DFT results

Within optB88-vdW, Zn substituting for Fe in SrFe2P4 (space group I4/mmm) (1 in 8) is found to have a mean density of states in a window of roughly ±0.4 eV centred on EF of 0.581 states/eV per atom, a spin polarization near the Fermi level of -7.05 %, a total magnetization of the cell of 2.437 μ_B and a highest spin magnetic moment among all atomic sites of 0.645 μ_B. Within DFT-PBEsol, Sc9Hf6As2N10 (space group Cm) (close pair) is found to have a mean density of states in a window of roughly ±0.4 eV centred on EF of 0.330 states/eV per atom and a binding energy Eb of the defect pair (negative for attraction) of -1.416 eV. Within hybrid DFT (HSE06), ruthenium substituting for rhodium in Zn3Cu2Rh2 (space group R-3m) (12.5% Ru) is found to have a mean density of states in a window of roughly ±0.4 eV centred on EF of 0.372 states/eV per atom. Within DFT-PBEsol, Co substituting for Ir in IrO2 (space group P42/mnm) (25% Co) is found to have a mean density of states in a window of roughly ±0.4 eV centred on EF of 0.534 states/eV per atom. The neutral zirconium self-interstitial in CoZrScGe2 (space group C2/m) (30-atom cell) was studied in DFT-PBEsol, where its mean density of states in a window of roughly ±0.4 eV centred on EF equals 0.592 states/eV per atom. Within r²SCAN+rVV10, VNbSnS6 (space group P3m1) is found to have a mean density of states in a window of roughly ±0.4 eV centred on EF of 0.411 states/eV per atom, a spin polarization near the Fermi level of 52.52 % and a highest spin magnetic moment among all atomic sites of 1.302 μ_B. A neutral vacant iron site in PtFeTa4 (space group P4/mcc) (24-atom cell) was studied in DFT-PBEsol, where its mean density of states in a window of roughly ±0.4 eV centred on EF equals 0.980 states/eV per atom. Hafnium substituting for yttrium (site 1 of 2) in In5Y4La (space group P4/mmm) (1 in 16) was studied in r²SCAN+SOC, where its mean density of states in a window of roughly ±0.4 eV centred on EF equals 0.585 states/eV per atom. Tungsten substituting for hafnium (11-fold site) in Al2NbHf3 (space group P-3m1) (1 in 18) was studied in r²SCAN+SOC, where its mean density of states in a window of roughly ±0.4 eV centred on EF equals 0.693 states/eV per atom. Pd substituting for Ir in Y2IrNiAl (space group Imm2) (25% Pd) was studied in hybrid DFT (HSE06), where its mean density of states in a window of roughly ±0.4 eV centred on EF equals 0.542 states/eV per atom. Within DFT-PBEsol, GaPtU (space group P-62m) is found to have a mean density of states in a window of roughly ±0.4 eV centred on EF of 1.820 states/eV per atom, a spin polarization near the Fermi level of 67.62 % and a highest spin magnetic moment among all atomic sites of 1.755 μ_B. InCaB2O6 (space group R-3) was studied in r²SCAN-L, where its mean density of states in a window of roughly ±0.4 eV centred on EF equals 0.474 states/eV per atom. Within DFT-PBEsol, gold substituting for platinum (next to 5 Pt, 8 Sc and 1 Zn) in ZnPt4Sc5 (space group P4/mmm) (1 in 16) is found to have a mean density of states in a window of roughly ±0.4 eV centred on EF of 0.647 states/eV per atom. Within DFT (LDA), germanium substituting for aluminum (site 1 of 2) in Al2NiRh (space group P4/mmm) (1 in 12) is found to have a mean density of states in a window of roughly ±0.4 eV centred on EF of 0.495 states/eV per atom. Within BLYP, Al3Y5C4 (space group P4/mbm) is found to have a mean density of states in a window of roughly ±0.4 eV centred on EF of 0.329 states/eV per atom. Sc7Y7TeSe13 (space group R3) was studied in optB88-vdW, where its mean density of states in a window of roughly ±0.4 eV centred on EF equals 0.581 states/eV per atom. A neutral vacant nickel site (12-fold site) in Zn2Ni3Y (space group Cmmm) (36-atom cell) was studied in DFT (LDA), where its mean density of states in a window of roughly ±0.4 eV centred on EF equals 0.643 states/eV per atom. Molybdenum substituting for arsenic in Cu3AsSe4 (space group I-42m) (1 in 4) was studied in DFT-PBEsol, where its mean density of states in a window of roughly ±0.4 eV centred on EF equals 0.386 states/eV per atom. Within MS-B86bl, Ni2PdSe2 (space group C2/m) is found to have a mean density of states in a window of roughly ±0.4 eV centred on EF of 0.705 states/eV per atom. Within hybrid DFT (HSE06), niobium substituting for vanadium (site 1 of 3) in AlV5 (space group C2/m) (1 in 20) is found to have a mean density of states in a window of roughly ±0.4 eV centred on EF of 0.610 states/eV per atom. Within DFT-PBEsol, a neutral vacant indium site (site 1 of 2) in In3Sr9O2 (space group P-3m1) (28-atom cell) is found to have a mean density of states in a window of roughly ±0.4 eV centred on EF of 0.728 states/eV per atom. PdCr3N (space group Pm-3m) was studied in hybrid DFT (HSE06) (remark: not the ground state; doubtful), where its mean density of states in a window of roughly ±0.4 eV centred on EF equals 0.607 states/eV per atom. Hf substituting for Ti in Ti2Mo3Si3 (space group C2/c) (1 in 8) was studied in r²SCAN+rVV10, where its mean density of states in a window of roughly ±0.4 eV centred on EF equals 0.579 states/eV per atom. Sr2Al7Si (space group P-4m2) was studied in r²SCAN+D4, where its mean density of states in a window of roughly ±0.4 eV centred on EF equals 0.266 states/eV per atom.